Calculated properties

ordered Hf$_{0.5}$Zr$_{0.5}$O$_{2}$ [Pc, No. 7], Ge substitutional on Hf (GeHf), polar orthorhombic polymorph, (001) planes occupied alternately by hafnium and zirconium, defect with net charge -1, electron spin 1/2 and symmetry close to C1 | PBEsol on HSE06 geometries (remark: this charge is never the stable one) | sum of Ge atomic spin populations: 0.41 electrons | sum of Hf atomic spin populations: 0.03 electrons | sum of O atomic spin populations: 0.50 electrons | sum of Zr atomic spin populations: 0.05 electrons